{"compound": "3C-SiC", "system": "Cl substituting for C, 1E20 defects/cc, defect charge +3, free-carrier scattering off", "method": "r2SCAN + T-matrix and Boltzmann transport", "remark": "this method missed its lab check on dopants that give free carriers; the defect's scattering is probably a little low; may not be converged in the phonon mesh", "κph at T = 200 K [W m⁻¹ K⁻¹]": 409, "κph at T = 400 K [W m⁻¹ K⁻¹]": 197, "κph at T = 600 K [W m⁻¹ K⁻¹]": 135}